DFT results

## BaCu2O2 [I41/amd], As substituting for O, 1 in 12
GGA-PBEsol results
net spin magnetization integrated over the cell: 0.984 μ_B
largest local magnetic moment (spin contribution): 0.165 μ_B

## BaHgSnS4 [Ama2, #40], neutral missing Hg atom, 28-atom cell
r2SCAN meta-GGA results
net spin magnetization integrated over the cell: 1.917 μ_B
largest local magnetic moment (spin contribution): 0.382 μ_B

## GaAl6BN8 [F-43m, #216], neutral missing Al atom, 32-atom cell
r2SCAN meta-GGA results
net spin magnetization integrated over the cell: 3.001 μ_B
largest local magnetic moment (spin contribution): 0.552 μ_B

## tetragonal magnesium fluoride, O atom occupying a F lattice site, 6.25% O
r2SCAN meta-GGA results
net spin magnetization integrated over the cell: 1 μ_B
largest local magnetic moment (spin contribution): 0.804 μ_B

## Sr2MgSO6 [Fm-3m], Cu substituting for Mg, 1 in 4
r2SCAN meta-GGA results
remark: doubtful
net spin magnetization integrated over the cell: 0.981 μ_B

## VNCl4 [P-1], neutral N interstitial, 36-atom cell
vdW-DF2 results
net spin magnetization integrated over the cell: 3 μ_B
largest local magnetic moment (spin contribution): 1.728 μ_B

## Mg3Nb6O11 [P-3m1, #164], Rh atom occupying a Mg lattice site (4-fold site), 1 in 6
BLYP results
net spin magnetization integrated over the cell: 2.986 μ_B
largest local magnetic moment (spin contribution): 1.914 μ_B

## chalcopyrite ZnSiP2 [I-42d], Rh substituting for Si, 12.5% Rh
vdW-DF-cx+U results
remark: doubtful: the moment doesn't fit the electron count, so bands are partly filled on this k-mesh
net spin magnetization integrated over the cell: 0.813 μ_B
largest local magnetic moment (spin contribution): 0.243 μ_B

## BaSr2S3 [P-3m1, #164], neutral missing Ba atom, 24-atom cell
DFT-LDA results
remark: doubtful: the moment doesn't fit the electron count, so bands are partly filled on this k-mesh
net spin magnetization integrated over the cell: 1.641 μ_B
largest local magnetic moment (spin contribution): 0.113 μ_B

## beta-platinum dioxide, Ga atom occupying a Pt lattice site, 1 in 8
r²SCAN+rVV10 results
net spin magnetization integrated over the cell: 0.920 μ_B
largest local magnetic moment (spin contribution): 0.068 μ_B

## Ga3AlP2As2 [P-4m2, #115], Ge atom occupying an As lattice site, 1 in 8
r²SCAN+D3(BJ)-ATM results
remark: doubtful
net spin magnetization integrated over the cell: 0.282 μ_B
largest local magnetic moment (spin contribution): 0.059 μ_B

## Al4N3P [Cmc2_1, #36], O atom occupying a N lattice site (site 1 of 2), 1 in 18
r²SCAN+D4 results
net spin magnetization integrated over the cell: 1 μ_B
largest local magnetic moment (spin contribution): 0.088 μ_B

## Mg2Zn6S7Se [P3m1, #156], In atom occupying a Zn lattice site (site 3 of 6), 1 in 18
DD-PBE0 results
remark: doubtful
net spin magnetization integrated over the cell: 0.500 μ_B
largest local magnetic moment (spin contribution): 0.150 μ_B

## LiLa2FeO6 [R-3, #148], Ir atom occupying a Fe lattice site, 1 in 4
mBEEF results
remark: not the ground state
net spin magnetization integrated over the cell: 11 μ_B
largest local magnetic moment (spin contribution): 2.398 μ_B

## CdZn5Te6 [P3m1, #156], Sb atom occupying a Zn lattice site (site 4 of 5), 1 in 15
BEEF-vdW results
remark: doubtful: the moment doesn't fit the electron count, so bands are partly filled on this k-mesh
net spin magnetization integrated over the cell: 0.778 μ_B
largest local magnetic moment (spin contribution): 0.168 μ_B

## Sr3MoO6 [P2_1/c, #14], P atom occupying an O lattice site (site 3 of 3), 1 in 24
r2SCAN meta-GGA results
net spin magnetization integrated over the cell: 1 μ_B
largest local magnetic moment (spin contribution): 0.531 μ_B